First-principles data

When the PF adsorbate on a Ni/Si-terminated NiSi(010) slab (bulk axes b < a < c) is calculated with rev-vdW-DF2 (remark: this method missed its lab check), the E_form (ref. HF(g), PH3(g), H2(g)) is -1.65 eV.

We ran rev-vdW-DF2 on an adsorbed O atom on the Rh(111) surface (O coverage 10.6 atoms/nm² (6 per cell), most weakly bound adatom at its most stable site, the rest staying adsorbed) and found that its ν_min(O) (lowest of 3 modes, fixed host) is 402 cm⁻¹, its vibrational wavenumber of O in the frozen host (intermediate mode of three) is 410 cm⁻¹ and its highest of three vibrational eigenfrequencies with only the O atom free to move is 524 cm⁻¹.

When a Zn atom (bonded to 3 O at 1.84 to 2.00 Å) in amorphous InGaZnO4 of low density (4.75 g/cm³) (defect-free, quenched sample 8) is calculated with r2SCAN (remark: such values missed their lab check; a learned potential made the glass), the C_Q(⁶⁷Zn) is 50.3 MHz and the ηQ is 0.67.

When an ordinary bond between two Si atoms near the boundary between SiO2 and Si0.75Ge0.25(001) epitaxially strained to Si (1.4 Å from interface 1 on the Si0.75Ge0.25 side, at a site with 1 O and 3 Si nearest neighbours) is calculated with HSE06 (remark: one site in one model; shallow levels aren't counted), the thermodynamically stable charge state for all Fermi levels in the Si0.75Ge0.25 gap is 0.00 e.

We ran PBE0-D3(BJ)//ωB97X-D3(BJ) on the reactant complex of the gas-phase reaction Si(OCH3)3(CH2CH2CH3) + SiF(OSiH3)3 → SiF(OCH3)2(CH2CH2CH3) + Si(OCH3)(OSiH3)3 (singlet; second reactant: a molecular model of a fluoride; surface modeled: silica) (remark: not checked against measurements) and found that its ΔH_298 with respect to the isolated reactants is -31.3 kJ/mol.

We ran r2SCAN on β-Ga2O3 (C2/m) with Br on 2.78% of the O sites (1.6×10²¹ cm⁻³) (periodic array of neutral dopants, site beside 3 Ga (1 of them tetrahedral), at the undoped r2SCAN lattice, no spin-orbit coupling) (remark: the same calculation in HSE06 missed its lab check; forms that distort the whole host were lower) and found that its absorption-edge blueshift of the pristine host in the rigid-band approximation (RBA) at equivalent electron doping is 1.370 eV, its electron effective mass from the plasma frequency (undoped host, rigid bands, same n) is 0.485 m_0 and its unscreened free-carrier plasma energy from rigid filling of the undoped host's conduction bands to the same electron concentration is 2.12 eV.

When the splitting of RuCl2(CO)* into RuCl2* and CO* on the RuAl(100) surface with aluminum as the outermost layer is calculated with harmonic transition-state theory on r²SCAN+rVV10//rev-vdW-DF2 (remark: the same calculation in rev-vdW-DF2 missed its lab check on barriers; the saddle has no imaginary mode on a rigid slab), the log10 of the forward rate constant in s⁻¹ at 200 °C is -9.9, the log10 of the forward rate constant in s⁻¹ at 300 °C is -5.8, the log10 of the forward rate constant in s⁻¹ at 400 °C is -2.8 and the log10(k_rev/s⁻¹) at 300 °C, per site at unit coverages is 7.7.

We ran r2SCAN on off-center Cl on the Al site in Al1 Cu1 in C2/m (Al site, Wyckoff position 4i, nearest neighbor Cu at 2.50 Å, β = 125°) and found that its ΔV_rel, 240-site supercell is 10.7 Å³, its separation between the defect atom and its nearest Al neighbour is 2.27 Å, its distance of the Cl defect atom from the centre of its site is 0.89 Å and its Bader charge of the Cl defect atom is -0.83 e.

When a SrTiO3/LaAlO3 superlattice (perovskite structure, (111) orientation) (3 cation planes alternating with 1, P1 cell under zero external stress) is calculated with r²SCAN+rVV10 (remark: not checked against measurements), the CN_eff(La) is 11.1, the maximum displacement d_max of La from its ideal site is 0.01 Å, the average length of the bonds to titanium is 1.946 Å, the length of the shortest bond to any titanium atom is 1.907 Å, the CN_eff(Ti) is 6 and the maximum displacement d_max of Ti from its ideal site is 0.09 Å.

When the gas-phase dissociative electron attachment e⁻ + TiCpCl → TiCp⁻ + Cl is calculated with B2GP-PLYP-D3(BJ)//ωB97X-D3(BJ) (remark: not checked against measurements; a ground state's spin is unsure), the Eth (thermochemical, 0 K) is 5.05 eV.

We ran B2GP-PLYP-D3(BJ)//ωB97X-D3(BJ) on the gas-phase dissociative ionization e⁻ + ZrCl3(OCH2CF3) → ZrCl3 + OCH2CF3⁺ (rearranged) + 2 e⁻ (remark: not checked against measurements) and found that its Eth (thermochemical, 0 K) is 12.91 eV.

When a single Zn interstitial in low-density amorphous SiO2 (q = 0 e, averaged over the simulation cells) is calculated with DD-PBE0 on r²SCAN geometries (remark: not checked against measurements; the glass is a bond-switching model), the Em (10 Å, from lowest-energy site) is 0.37 eV.

When the gas-phase reaction Al(CH3CH(CH2)CH3)2(CH3O) → Al(CH3CH(CH2)CH3)(CH3O) + CH3CH(CH2)CH3 is calculated with a collision-limit estimate on ωB97M-V//PBE0-D3(BJ) with Lindemann falloff (remark: not checked against measurements), the upper bound on the rate constant as log10(k/s⁻¹), 300 °C, 100 Pa N2 is -10.3.

We ran r²SCAN + spin-orbit coupling + Boltzmann transport with a constant mean free path on Zr5SiSb3 in P63/mcm (r2SCAN structure) (remark: not checked against measurements) and found that its three-axis average of the transverse orbital MR at a field-mean free path product of 100 T nm is 4.0 %, its three-axis average of the transverse orbital MR at a field-mean free path product of 1000 T nm is 89 %, its orbital Δρ∥/ρ0 averaged over three axes at Bℓ = 100 T·nm is 2.1 % and its orbital Δρ∥/ρ0 averaged over three axes at Bℓ = 1000 T·nm is 34 %.

When an ordered monolayer of the alcohol C8H18O (R-OH → RO* + H*, R = octyl, H* on a surface anion) on bare (111)-oriented Cu2O surface (1-molecule cell, 3.23 molecules/nm²) is calculated with r²SCAN+rVV10 on rev-vdW-DF2 geometries (remark: not checked against measurements; a non-stoichiometric surface may be more stable; protons moved, so the layer isn't quite the equation's product; includes a rearrangement of the surface), the monolayer formation energy per molecule from the uncoated substrate and the vapor (negative values favorable) is -1.85 eV.

When the ligand transfer F* + SiCl2(CH3)2 → Cl* + SiFCl(CH3)2, which hands Cl to a top Al atom (originally bonded to 5 F) on amorphous form of AlF3 (1.39 nm^2 surface supercell) is calculated with transition-state theory on HSE06-D3(BJ)//r²SCAN+rVV10 (remark: r2SCAN+rVV10 missed its lab check on barriers; a higher saddle may lie on the way; one site of one small amorphous model; the barrier may be largely the molecule's release from another site), the log10 of the reaction rate per free site (s⁻¹) from the gas at 1 Torr and 250 °C is -3.7, the log10 of the reaction rate per free site (s⁻¹) from the gas at 1 Torr and 350 °C is -3.1, the log10 of the rate constant (s⁻¹) from the adsorbed state at 150 °C is -5.0, the log10 of the rate constant (s⁻¹) from the adsorbed state at 250 °C is -1.8 and the log10 of the rate constant (s⁻¹) from the adsorbed state at 350 °C is 0.4.